DFT results

* tetragonal TaBO4 (tantalum borate) (space group P4/nbm): DFT (r2SCAN) volumetric mass density 8.83 g/cm3, energy relative to competing phases 299 meV/atom, cohesive energy of the solid 6.88 eV/atom [experimental value: TaBO4 (behierite, I41/amd): density 7.86 g/cm³]
* monoclinic LiCo2SnO6 (space group C2/m): DFT (PBE) maximum on-site magnetic moment 0.40 μB, magnetization 0.10 T, absolute value of the spin polarization at EF 100 %, energy by which FM order is favored over the best competing order 1 meV per magnetic atom
* monoclinic LiMn3O6 (space group Cm): DFT (r2SCAN) maximum on-site magnetic moment 3.14 μB, magnetization 0.00 T, energy by which FM order is favored over the best competing order -32 meV per magnetic atom
* Pd2CoGa (space group I4/mmm): DFT (r2SCAN) net magnetic moment μ 0.53 μB/atom